First-principles data

NaLiCl2 in R-3m, (11-20) surface plane, 11.3 Å film by DFT (r2SCAN) → ionization potential 6.78 eV
SnGeS4 in P2/m, ultrathin sheet, 2 layers by PBE0@PBE → ionization potential 7.40 eV
In3GaN4 in Cm, (010) surface plane, 6.9 Å film by HSEsol → ionization potential 6.12 eV
stishovite (SiO2) in P42/mnm, (001) surface plane, 5.4 Å film by HSE06@PBE → ionization potential 9.33 eV [lab value: SiO2 (amorphous): ionisation energy 9.4 eV]